crystal & system & theory & S–Ge distance for the bond formed in the reaction, in the product [Å] & H–Ge distance for the bond formed in the reaction, in the product [Å] \\
\hline
otherwise H-saturated Ge(110) & reaction H2S(g) → SH* + H* (dissociative adsorption) at two bonded surface atoms (bare Ge and bare Ge), 1.36 nm² slab cell & r2SCAN+rVV10 & 2.26 & 1.54 \\